Computed values

the S5 Sn4(130) surface (space group #87) was studied in DFT (r2SCAN), where its γ<sub>surf</sub> equals 0.0 J m-2. The (01-11) surface of Fe2Ni (space group P-3m1) was studied in DFT (r2SCAN), where its γ<sub>surf</sub> equals 2.1 J m-2. Within r²SCAN+rVV10, the (2-1-16) surface of AgGa(SeO4)2 (space group R-3) (remark: perhaps lowered by a distortion) is found to have a γ<sub>surf</sub> of 0.6 J m-2. Within DFT (r2SCAN), the Ca1 Cu1 P1(0001) surface (space group #194) is found to have a γ<sub>surf</sub> of 1.2 J m-2. Within DFT (r2SCAN), the Ge1 Ho3 Li1 S7(11-21) surface (space group #173) is found to have a γ<sub>surf</sub> of 0.8 J m-2. Within DFT-PBEsol, the N1 Pa1(111) surface (space group #225) is found to have a γ<sub>surf</sub> of 2.5 J m-2. the α-Na<sub>3</sub>AlH<sub>6</sub>(11-1) surface was studied in DFT (r2SCAN), where its γ<sub>surf</sub> equals 0.4 J m-2. the In4 Mn1(411) surface (space group #229) was studied in DFT (r2SCAN) (remark: perhaps lowered by a distortion), where its γ<sub>surf</sub> equals 0.7 J m-2. Within DFT (r2SCAN), the (041) surface of CaNi3Zn2 (space group Cmmm) (no spin) is found to have a γ<sub>surf</sub> of 1.5 J m-2. Within DFT (r2SCAN), the Ge2 La3 Si2(11-2) surface (space group #12) is found to have a γ<sub>surf</sub> of 0.8 J m-2. Within DFT (r2SCAN), the ordered MgTe<sub>0.25</sub>Se<sub>0.5</sub>S<sub>0.25</sub>(113) surface (space group #115) is found to have a γ<sub>surf</sub> of 0.6 J m-2. Within r²SCAN+rVV10, the Bi7 Nd3(132) surface (space group #71) (remark: perhaps lowered by a distortion) is found to have a γ<sub>surf</sub> of 0.7 J m-2.